Computed values

The initial uptake of RuO4 with no inhibitor on bare Ru(0001) versus amorphous Al2O3 with 7.2 F per nm² (precursor at 10 Pa) was studied in transition-state theory on rev-vdW-DF2//r2SCAN+rVV10 (no better than guessing on published processes) (remark: this method missed its lab check on sticking probabilities; first steps on ideal surfaces, not a film's selectivity; one patch of a glass that a learned potential made; the limits are for a further step that takes 1 s or no time; the slab has a lower form; this approach missed its lab check on selectivity; uptake on Ru(0001) may be too high), where its lower limit of log10 of the uptake rate on Ru(0001) over that on fluorinated Al2O3 (150 °C) equals 8.7, its lower limit of log10 of the uptake rate on Ru(0001) over that on fluorinated Al2O3 (250 °C) equals 7.8, its lower limit of log10 of the uptake rate on Ru(0001) over that on fluorinated Al2O3 (350 °C) equals 7.2, its upper limit of log10 of the uptake rate on Ru(0001) over that on fluorinated Al2O3 (150 °C) equals 18.3, its upper limit of log10 of the uptake rate on Ru(0001) over that on fluorinated Al2O3 (250 °C) equals 18.0 and its upper limit of log10 of the uptake rate on Ru(0001) over that on fluorinated Al2O3 (350 °C) equals 17.8.